Calculated properties

3C-SiC (space group F-43m), K on C's site by DFT-HSE06 (remark: a less sure level) → (3+/4+) charge transition level above the VBM 0.59 eV, (3+/4+) charge transition level below the CBM 1.64 eV, (2+/3+) charge transition level above the VBM 1.33 eV, (2+/3+) charge transition level below the CBM 0.90 eV, (+/2+) charge transition level above the VBM 1.62 eV, (+/2+) charge transition level below the CBM 0.60 eV
o-HfO2 (space group Pca21), Li dopant on a Hf site by G0W0@r²SCAN + r²SCAN relaxation energies (remark: a charge may not be stable; the host's gap may be too narrow; the carriers probably lie mostly on the host's atoms; not converged with the cell's size; not checked against measurements) → (0/+) charge transition level above the VBM 1.21 eV
Ge, interstitial Zn atom, total magnetic moment 1 μB for q = +1 and 0 μB for q = 0 by DD-r²SCAN → (0/+) charge transition level above the VBM 0.36 eV, (0/+) charge transition level below the CBM 0.34 eV
Si, Ga on a lattice site complexed with an interstitial C atom, N↑ − N↓ equivalent to 0 μB at q = +1 and 1 μB at q = 0, higher-lying local minimum at q = 0 by DFT-r2SCAN (remark: it has rearranged away from the named sites; this method missed its lab check) → (0/+) charge transition level above the VBM 0.59 eV, (0/+) charge transition level below the CBM 0.18 eV